Simulation summary

crystal, symmetry, system, method, La–P nearest-neighbour bond length for charge +1 [Å], "Δr(La) from the lattice site, q = +1 [Å]", La–P nearest-neighbour bond length for charge 0 [Å], "Δr(La) from the lattice site, q = 0 [Å]"
ordered In0.25Al0.75P, "P-43m, #215", "La incorporated on the Al sublattice (La_Al), chemically ordered alloy", r2SCAN, 2.75, 0.46, 2.78, 0.08
ordered Ga0.75Al0.25P, "P-43m, #215", "La incorporated on the Ga sublattice (La_Ga), chemically ordered alloy", r2SCAN, 2.73, 0.61, 2.75, 0.15